Calculated properties

BaSc4Au3Ge [P4/nmm]
functional: r²SCAN
density: 7.77 g/cm³
cohesive energy: 4.39 eV/atom
states at Fermi level: 0.558 per eV per atom

Rb4TiO4 [P-42_1c, No. 114]
functional: r²SCAN
density: 3.94 g/cm³
energy above competing phases: 36 meV/atom
cohesive energy: 4.30 eV/atom

Ra2BaZrO5 [P4/nmm, No. 129]
functional: r²SCAN
density: 7.42 g/cm³
energy above competing phases: 13 meV/atom
cohesive energy: 5.90 eV/atom

Pb3Br2F4 [I4/mmm]
functional: r²SCAN+rVV10
density: 7.78 g/cm³
energy above competing phases: 9 meV/atom
cohesive energy: 3.84 eV/atom

Heusler Ru2TaGa
functional: r²SCAN
density: 12.93 g/cm³
cohesive energy: 6.50 eV/atom
states at Fermi level: 0.02 per eV per atom

PrAlH6 [R-3m, No. 166]
functional: r²SCAN
density: 3.84 g/cm³
energy above competing phases: -19 meV/atom

indium trichloride [C2/m, No. 12]
functional: r²SCAN+rVV10
density: 3.49 g/cm³
energy above competing phases: -230 meV/atom
cohesive energy: 3.11 eV/atom
observed: density 3.45 g/cm³, cohesive energy 2.92 eV per atom (heats of formation)

GeSiS3 [P2_1/c, No. 14]
functional: r²SCAN+rVV10
density: 2.82 g/cm³
energy above competing phases: 26 meV/atom
cohesive energy: 4.17 eV/atom